At the r2SCAN meta-GGA level, a neutral Ga vacancy (VGa) in Ga2Sn2Bi (space group #139) (periodic cell with 25 atoms) shows an avg. 1NN radial relaxation around the defect (+ outward, − inward) of -0.266 Å and a largest displacement magnitude among host-lattice atoms of 0.924 Å. At the r2SCAN meta-GGA level, a neutral La-on-Ga antisite (5-fold site) in La2Pt4ZnGa3 (space group P-4m2) (30-atom cell) shows an avg. 1NN radial relaxation around the defect (+ outward, − inward) of 0.219 Å and a largest displacement magnitude among host-lattice atoms of 0.374 Å. According to r2SCAN meta-GGA, neutral Au on the Ir site (AuIr) (site 1 of 3) in Ir5AuZn6 (space group #71) (periodic cell with 24 atoms) has an avg. 1NN radial relaxation around the defect (+ outward, − inward) of 0.060 Å and a largest displacement magnitude among host-lattice atoms of 0.064 Å. According to r2SCAN meta-GGA, a neutral Hg vacancy (next to 4 S) in Hg2Zn4S3Se3 (space group P1) (24-atom cell) has an avg. 1NN radial relaxation around the defect (+ outward, − inward) of -0.073 Å and a largest displacement magnitude among host-lattice atoms of 0.171 Å.